First-principles data

compound	space group	functional	result
Ta2ScC2	C2/c, no. 15	r²SCAN	bulk resistivity times mean free path along the axis where the product is largest 27.7 ×10⁻¹⁶ Ω m²
InAu4Ag4	I4/mmm, no. 139	r²SCAN	indium 5p occupation number per atom 2.4; centroid of the occupied In 5p PDOS (E_F = 0) -4.09 eV
Cu5CoY6	Immm, no. 71	r²SCAN	atomic volume 20.6 Å3/atom
AlPtPd	P6_3/mmc, no. 194	r²SCAN	interband ε_2 at 3 eV 8.3; interband ε_2 at 5 eV 6.7